Within r2SCAN+rVV10, the (100) surface of Bi2Se3 (space group Pnma) (11.7 Å film) is found to have an IP of 5.5 eV.
Within DFT-PBEsol, the (10-10) face of SnGe (space group P63mc, hexagonal) (7.5-Å-thick slab passivated with hydrogen) is found to have an IP of 4.5 eV.
The (11-20) face of AlGaHgO4 (space group R3m, rhombohedral) (7.8 Å thick film) was studied in DFT (LDA), where its IP equals 6.8 eV.
Within RPBE+D3, the (010) surface of Na3AlGeSe (space group Ima2) (6.9 Å film) is found to have an IP of 2.6 eV.
The (11-20) surface of MgCdS2 (space group P3m1) (8.2 Å film) was studied in DFT-PBE, where its IP equals 6.3 eV.
The (11-20) face of MgCd2S3 (space group P3m1, trigonal) (4.1 Å thick film) was studied in DFT-PBEsol, where its IP equals 6.2 eV.
The (001) face of MgO (12.7 Å thick film) was studied in DFT-PBE, where its IP equals 5.2 eV. Experimentally, MgO (Fm-3m) has an ionisation energy of 9.1 eV (UPS).
Within WC, the (11-20) surface of InAl2As3 (space group P3m1) (6.2 Å film) is found to have an IP of 5.2 eV.